DFT results

When the complex formed by Mg on the Si site and C on the O site in α-quartz silica (P3_221) (energetically preferred configuration in each charge state) is calculated with DFT-HSE06 (remark: depends on the cell's size; the spin is unsure; the supercell may bias an open shell's anisotropy; it may have changed its form; not checked against measurements), the defect level E(+1/0) − Ev, (001) biaxial strain of +2% is 4.096 eV.
We ran DFT-HSE06 on the complex formed by interstitial F and S on the O site in m-hafnium oxide (energetically preferred configuration in each charge state) (remark: it may have changed its form; not checked against measurements) and found that its defect level E(+1/-1) − Ev, (001) biaxial strain of +2% is 2.716 eV.
When the complex formed by an O vacancy defect and Ti on the Hf site in zircon-type hafnium silicate (energetically preferred configuration in each charge state) is calculated with DFT-HSE06 (remark: the supercell may bias an open shell's anisotropy; it may have changed its form; not checked against measurements), the defect level E(+1/0) − Ev, (001) biaxial strain of +2% is 3.989 eV.